Calculated properties

[a mean-field microkinetic model on optB88-vdW//rev-vdW-DF2 (worse than guessing on published processes)] thermal ALD of NiSi on Ni/Si-terminated NiSi(010) (axes b < a < c) from Ni(dmap)2, then SiH3CH3, doses: 10 Pa for 2 s then 100 Pa for 10 s, with 5 s purges, dmap: 1-dimethylamino-2-propoxide (remark: this model missed its lab check; growth from the precursor alone may be false; the precursor already loosens a ligand as it lands; the model has no sink for the precursor's carbon, so any that stays limits growth; saturation is unsure, as dense layers rebuild the surface; no growth of NiSi, with solid C favoured; that may be false, as this functional puts deposition too far uphill): net Ni growth per cycle at 100 °C = 0.10 atoms/nm², net Si growth per cycle at 100 °C = 0.051 atoms/nm²
[a mean-field microkinetic model on optB88-vdW//rev-vdW-DF2 (worse than guessing on published processes)] thermal Ni ALD on Ni(111) (Ni(acac)2 + N2O), doses: 10 Pa for 2 s then 100 Pa for 10 s, with 5 s purges, acac: acetylacetonate (remark: this model missed its lab check; the model has no sink for the precursor's carbon, so any that stays limits growth; no growth of Ni, with solid C favoured; that may be false, as this functional puts deposition too far uphill): net Ni growth per cycle at 100 °C = 0.0067 atoms/nm²